DFT results

ReTe2, two-dimensional (2D) nanosheet | TASK | ionization potential (IP) 4.55 eV
GaAl2P2Sb (Cm), (010) surface, 10.0 Å film | r²SCAN+SOC | ionization potential (IP) 5.48 eV